## n = 2 Ruddlesden–Popper Sr3Ti2O7
r²SCAN (on a learned potential's structures, which DFT didn't relax again where its forces were small, with any size correction from that potential's own relaxations) results
interstitial Cu migration barrier along the lowest-energy path: 0.19 eV